Calculated properties

Crystal	Space group	Case	Method	Remark	Result
amorphous HfO2	-	one H2 molecule, at one cell's lowest site, centred 2.41 Å from the nearest atom of the undisturbed glass, closest contact H to O 2.20 Å	r2SCAN+rVV10	not checked against measurements; a learned potential made the glass; for the intact gas, which may also react with the glass	solution energy (from the free gas, negative if bound) -0.05 eV; zero-point correction to the solution energy 0.15 eV
hydrogenated amorphous silicon nitride (SiN:H) with 20% H (modelled as Si44N62H26)	-	one He atom, at one cell's lowest site, centred 2.69 Å from the nearest atom of the undisturbed glass, closest contact He to H 2.69 Å	rev-vdW-DF2 on r2SCAN+rVV10 geometries	not checked against measurements; the glass is a bond-switching model	solution energy (from the free gas, negative if bound) -0.06 eV
OsAl	Pm-3m	F trapped at a vacancy of Al, F next to 2 Al, one Os atom moved from its own site to a site of Al, including the vacancy's formation, F taken from HF with release of H2, removed Al referred to the pure element	RPBE on rescaled r2SCAN geometries	not checked against measurements	solution energy (without zero-point energy) 3.96 eV; solution energy (with zero-point energy from r2SCAN) 3.89 eV
NiAl	Pm-3m	interstitial Cl, most stable site, Cl next to 2 Ni and 2 Al, Cl taken from HCl with release of H2	RPBE on rescaled r2SCAN geometries	not checked against measurements; the small cell strains the interstitial, raising its energy	solution energy (without zero-point energy) 6.38 eV; solution energy (with zero-point energy from r2SCAN) 6.40 eV
cubic NbC	Fm-3m, #225	Al_Nb, rich limits from the elemental reference phases or the onset of spontaneous vacancy formation, neglecting secondary compound phases	optB86b-vdW on r2SCAN geometries	not checked against measurements	solution energy (Nb-rich, Al from bulk Al) 0.69 eV; solution energy (C-rich, Al from bulk Al) 0.56 eV
hydrogenated a-Si containing 10 atomic percent hydrogen (represented by H12Si108)	-	one N2 molecule, lowest-energy site in one cell, centered 2.22 Å from the nearest atom of the pristine glass, shortest contact N–H 2.42 Å	rev-vdW-DF2 on r2SCAN+rVV10 geometries	not checked against measurements; a learned potential made the glass; for the intact gas, which may also react with the glass	solution energy (from the free gas, negative if bound) 0.17 eV
zinc interstitial in amorphous LaAlO3	-	charge state +1, EF at midgap, averaged over the lowest-energy site of each cell	DFT (r2SCAN)	not checked against measurements; a learned potential made the glass	solution energy (against bulk Zn) 1.06 eV; solution energy (against a free Zn atom) -0.41 eV
CuAl2	I4/mcm	N trapped at a vacancy of Cu, N next to 4 Al, including the vacancy's formation, N taken from N2 gas, removed Cu referred to the pure element	PBEsol on rescaled r2SCAN geometries	not checked against measurements	solution energy (without zero-point energy) -0.34 eV; solution energy (with zero-point energy from r2SCAN) -0.31 eV
molybdenum interstitial in amorphous Si2N2O	-	charge state +2, EF at midgap, averaged over the lowest-energy site of each cell	PBEsol on r2SCAN geometries	not checked against measurements; a learned potential made the glass; the guest binds to a flaw of the glass in some cells; this method may prefer other sites	solution energy (against bulk Mo) 4.62 eV; solution energy (against a free Mo atom) -2.50 eV
cubic TaC	Fm-3m, #225	N trapped at a vacancy of C, N neighboring 6 Ta, incl. C vacancy formation, μ_N from NH3 with H2 as product, μ_C from pure C	DFT (r2SCAN)	not checked against measurements	solution energy (without zero-point energy) 0.21 eV; solution energy (with zero-point energy) -0.23 eV
an extra Mo atom in hydrogenated amorphous silicon carbide (SiC:H) with 42% H	-	charge +2, Fermi level at mid-gap, mean over cells' lowest sites	PBEsol on r2SCAN geometries	not checked against measurements; the glass is a bond-switching model; this method may prefer other sites	solution energy (against bulk Mo) 4.61 eV; solution energy (against a free Mo atom) -2.51 eV
cubic Ni3Si	Pm-3m, #221	F trapped at a vacancy of Si, F neighboring 12 Ni, incl. Si vacancy formation, μ_F from HF with H2 as product, μ_Si from pure Si	DFT (r2SCAN)	not checked against measurements	solution energy (without zero-point energy) 5.33 eV